DFT results

According to HISS, the Ge–Si complex (GeSi–SiC) in 4H-SiC (hexagonal Si site plus cubic (k) C site, M(q = +1) = 1 μ_B, M(q = 0) = 0 μ_B) (remark: the same atoms are lower as another defect; such values missed their lab check) has a Franck–Condon energy E_FC in final charge state +1, from the ground-state geometry of initial charge state 0 of 0.37 eV, a Huang–Rhys S of the final charge state +1 after a vertical transition at the geometry of charge state 0 of 5.4, an effective mode energy in charge state +1, one-dimensional +1/0 configuration coordinate of 60 meV, a Franck–Condon energy E_FC in final charge state 0, from the ground-state geometry of initial charge state +1 of 0.44 eV, a Huang–Rhys S of the final charge state 0 after a vertical transition at the geometry of charge state +1 of 5.8 and an effective mode energy in charge state 0, one-dimensional +1/0 configuration coordinate of 69 meV.
At the HISS level, Co on Ge's site in rutile GeO2 (P42/mnm) (net spin 2 μB at charge -1 and 3 μB at charge -2, in a metastable form at charge -1) (remark: a lower electronic state was found; such values missed their lab check) shows a Franck–Condon energy E_FC in final charge state -1, from the ground-state geometry of initial charge state -2 of 1.20 eV, a Huang–Rhys S of the final charge state -1 after a vertical transition at the geometry of charge state -2 of 16, an effective mode energy in charge state -1, one-dimensional -1/-2 configuration coordinate of 71 meV, a Franck–Condon energy E_FC in final charge state -2, from the ground-state geometry of initial charge state -1 of 1.27 eV, a Huang–Rhys S of the final charge state -2 after a vertical transition at the geometry of charge state -1 of 17 and an effective mode energy in charge state -2, one-dimensional -1/-2 configuration coordinate of 68 meV.
At the DD-r²SCAN level, the C–vacancy complex (CN–VN) in beta-Si3N4 (N sites with 3 Si ligands, mean bond length 1.74 Å, and 3 Si ligands, mean bond length 1.74 Å, net spin moment 0 μB when the charge is -2 and 1 μB when it is -3) (remark: the pair isn't bound at some charges; such values missed their lab check) shows a Franck–Condon energy E_FC in final charge state -2, from the ground-state geometry of initial charge state -3 of 0.97 eV, a Huang–Rhys S of the final charge state -2 after a vertical transition at the geometry of charge state -3 of 15, an effective mode energy in charge state -2, one-dimensional -2/-3 configuration coordinate of 55 meV, a Franck–Condon energy E_FC in final charge state -3, from the ground-state geometry of initial charge state -2 of 0.87 eV, a Huang–Rhys S of the final charge state -3 after a vertical transition at the geometry of charge state -2 of 15 and an effective mode energy in charge state -3, one-dimensional -2/-3 configuration coordinate of 51 meV.
At the HISS level, the In–Zn complex (InSi–ZnSi) in Si-I (M_tot = 1 μ_B at q = 0, M_tot = 0 μ_B at q = -1) (remark: such values missed their lab check) shows a Franck–Condon energy E_FC in final charge state 0, from the ground-state geometry of initial charge state -1 of 0.08 eV, a Huang–Rhys S of the final charge state 0 after a vertical transition at the geometry of charge state -1 of 3.2, an effective mode energy in charge state 0, one-dimensional 0/-1 configuration coordinate of 24 meV, a Franck–Condon energy E_FC in final charge state -1, from the ground-state geometry of initial charge state 0 of 0.13 eV, a Huang–Rhys S of the final charge state -1 after a vertical transition at the geometry of charge state 0 of 4.5 and an effective mode energy in charge state -1, one-dimensional 0/-1 configuration coordinate of 30 meV.
According to HISS, an Ag-for-Si substitution (AgSi) in alpha-quartz SiO2 (P3221) (M_tot = 0 μ_B at q = -1, M_tot = 1 μ_B at q = -2) (remark: a lower electronic state was found; such values missed their lab check) has a Franck–Condon energy E_FC in final charge state -1, from the ground-state geometry of initial charge state -2 of 1.41 eV and a Franck–Condon energy E_FC in final charge state -2, from the ground-state geometry of initial charge state -1 of 1.76 eV.
At the r²SCAN level, B on Ga's site next to Li on Ga's site in wurtzite GaN (P63mc) (net spin 1 μB at charge +1 and 0 μB at charge 0, in a metastable form at charge 0) (remark: the same atoms are lower as another defect; the spin is unsure; such values missed their lab check) shows a Franck–Condon energy E_FC in final charge state +1, from the ground-state geometry of initial charge state 0 of 0.98 eV, a Huang–Rhys S of the final charge state +1 after a vertical transition at the geometry of charge state 0 of 34, an effective mode energy in charge state +1, one-dimensional +1/0 configuration coordinate of 26 meV, a Franck–Condon energy E_FC in final charge state 0, from the ground-state geometry of initial charge state +1 of 1.08 eV, a Huang–Rhys S of the final charge state 0 after a vertical transition at the geometry of charge state +1 of 33 and an effective mode energy in charge state 0, one-dimensional +1/0 configuration coordinate of 29 meV.
At the DD-r²SCAN level, Bi on Al's site in alpha-Al2O3 (R-3c) (net spin 1 μB at charge -1 and 0 μB at charge -2) (remark: such values missed their lab check) shows a Franck–Condon energy E_FC in final charge state -1, from the ground-state geometry of initial charge state -2 of 1.63 eV, a Huang–Rhys S of the final charge state -1 after a vertical transition at the geometry of charge state -2 of 37, an effective mode energy in charge state -1, one-dimensional -1/-2 configuration coordinate of 37 meV, a Franck–Condon energy E_FC in final charge state -2, from the ground-state geometry of initial charge state -1 of 1.55 eV, a Huang–Rhys S of the final charge state -2 after a vertical transition at the geometry of charge state -1 of 34 and an effective mode energy in charge state -2, one-dimensional -1/-2 configuration coordinate of 38 meV.
According to r²SCAN, Ti on Zr's site in monoclinic ZrO2 (P21/c) (net spin 1 μB at charge -1 and 2 μB at charge -2) (remark: one charge would lose its carrier to a band; such values missed their lab check) has a Franck–Condon energy E_FC in final charge state -1, from the ground-state geometry of initial charge state -2 of 0.58 eV, a Huang–Rhys S of the final charge state -1 after a vertical transition at the geometry of charge state -2 of 9.1, an effective mode energy in charge state -1, one-dimensional -1/-2 configuration coordinate of 51 meV and an effective mode energy in charge state -2, one-dimensional -1/-2 configuration coordinate of 40 meV.
At the HISS level, an Ir-for-Ga substitution (IrGa) in zinc-blende GaAs (F-43m) (M_tot = 2 μ_B at q = 0, M_tot = 3 μ_B at q = -1) (remark: the spin is unsure; such values missed their lab check) shows a Franck–Condon energy E_FC in final charge state 0, from the ground-state geometry of initial charge state -1 of 0.16 eV, a Huang–Rhys S of the final charge state 0 after a vertical transition at the geometry of charge state -1 of 11, an effective mode energy in charge state 0, one-dimensional 0/-1 configuration coordinate of 15 meV, a Franck–Condon energy E_FC in final charge state -1, from the ground-state geometry of initial charge state 0 of 0.17 eV, a Huang–Rhys S of the final charge state -1 after a vertical transition at the geometry of charge state 0 of 11 and an effective mode energy in charge state -1, one-dimensional 0/-1 configuration coordinate of 15 meV.
At the DD-r²SCAN level, the Sn–Li complex (Sn_{Hf}–Li_{i}) in monoclinic HfO2 (M_tot = 1 μ_B at q = 0, M_tot = 0 μ_B at q = -1, metastable state at q = 0) (remark: one charge is never the lowest (negative U); such values missed their lab check) shows a Franck–Condon energy E_FC in final charge state 0, from the ground-state geometry of initial charge state -1 of 1.23 eV, a Huang–Rhys S of the final charge state 0 after a vertical transition at the geometry of charge state -1 of 26, an effective mode energy in charge state 0, one-dimensional 0/-1 configuration coordinate of 43 meV, a Franck–Condon energy E_FC in final charge state -1, from the ground-state geometry of initial charge state 0 of 1.19 eV, a Huang–Rhys S of the final charge state -1 after a vertical transition at the geometry of charge state 0 of 26 and an effective mode energy in charge state -1, one-dimensional 0/-1 configuration coordinate of 41 meV.
According to DD-r²SCAN, the Sn–H complex (Sn_{C}–H_{i}) in C (Fd-3m) (M_tot = 1 μ_B at q = 0, M_tot = 0 μ_B at q = -1) (remark: the pair isn't bound at some charges; such values missed their lab check) has a Franck–Condon energy E_FC in final charge state 0, from the ground-state geometry of initial charge state -1 of 0.30 eV, a Huang–Rhys S of the final charge state 0 after a vertical transition at the geometry of charge state -1 of 5.2, an effective mode energy in charge state 0, one-dimensional 0/-1 configuration coordinate of 59 meV, a Franck–Condon energy E_FC in final charge state -1, from the ground-state geometry of initial charge state 0 of 0.35 eV, a Huang–Rhys S of the final charge state -1 after a vertical transition at the geometry of charge state 0 of 5.1 and an effective mode energy in charge state -1, one-dimensional 0/-1 configuration coordinate of 68 meV.